the gas-phase dissociative ionization e⁻ + TiCl(NMe2)2 → TiCl(NMe2)⁺ + NMe2 + 2 e⁻ by PBE0-D3(BJ)//ωB97X-D3(BJ) (remark: not checked against measurements) -> thermochemical onset at 0 K 10.09 eV
SO2Cl⁺ + Cl + 2e⁻ channel in electron ionization of gaseous SO2Cl2 by r2SCAN-D4//ωB97X-D3(BJ) (remark: not checked against measurements) -> thermochemical onset at 0 K 12.49 eV
gas-phase DEA reaction ReI3 + e⁻ → ReI2 + I⁻ by ωB97M-V//ωB97X-D3(BJ) (remark: not checked against measurements) -> thermochemical onset at 0 K -0.92 eV
gas-phase dissociative ionization e⁻ + GeMe3(OPh) → GeMe2(OPh)⁺ + CH3 + 2 e⁻ by r2SCAN-D4//ωB97X-D3(BJ) (remark: not checked against measurements) -> thermochemical onset at 0 K 9.59 eV
fragmentation of gaseous CH2CN into CN and CH2⁻ upon electron capture, parent molecule: cyanomethyl radical by B2GP-PLYP-D3(BJ)//ωB97X-D3(BJ) (remark: not checked against measurements) -> thermochemical onset at 0 K 5.45 eV
the gas-phase ion-pair formation e⁻ + nPrCOOH → CH3CH2CH2CO⁺ + OH⁻ + e⁻, parent molecule: butyric acid by B2GP-PLYP-D3(BJ)//ωB97X-D3(BJ) (remark: not checked against measurements) -> thermochemical onset at 0 K 9.41 eV
the gas-phase dissociative electron attachment e⁻ + MoO2Et → MoO2⁻ + C2H5 by B2GP-PLYP-D3(BJ)//ωB97X-D3(BJ) (remark: not checked against measurements) -> thermochemical onset at 0 K 1.26 eV
the gas-phase dissociative electron attachment e⁻ + SiH2(NEt2)2 → SiH(NEt2)2⁻ + H by PBE0-D3(BJ)//ωB97X-D3(BJ) (remark: not checked against measurements) -> thermochemical onset at 0 K 2.75 eV
the gas-phase dissociative electron attachment e⁻ + SiMe2(OiPr) → SiMe2⁻ + OiPr by PBE0-D3(BJ)//ωB97X-D3(BJ) (remark: not checked against measurements) -> thermochemical onset at 0 K 3.28 eV
process PO2H(g) + e⁻ → P(O)H(g) + O⁺(g) + 2e⁻ by B2GP-PLYP-D3(BJ)//ωB97X-D3(BJ) (remark: not checked against measurements) -> thermochemical onset at 0 K 19.42 eV
gas-phase electron-impact dissociative ionization ZrF3(OH) + e⁻ → OH⁺ + ZrF3 + 2e⁻ by CCSD(T)//ωB97X-D3(BJ) (remark: not checked against measurements) -> thermochemical onset at 0 K 18.52 eV
the gas-phase dissociative electron attachment e⁻ + Bi(OH)3 → Bi(OH)2⁻ + OH by B2GP-PLYP-D3(BJ)//ωB97X-D3(BJ) (remark: not checked against measurements) -> thermochemical onset at 0 K 2.07 eV